1. Ti at the coincidence interface between Rh(111) and bcc Ta(110), most stable site, one solute atom per 0.75 nm², matched at 6:5 surface cells, rotated by 19.5°, Ta strained by -0.4% and -2.4%: r²SCAN (remark: an idealized interface, with no sites tried inside the Ta) shortest Ti-Rh distance from the solute 2.60 Å, Bader charge of the Ti solute 1.55 e, Hirshfeld magnetic moment of the Ti solute 0.00 μB, Voronoi volume of the Ti solute 13.6 Å³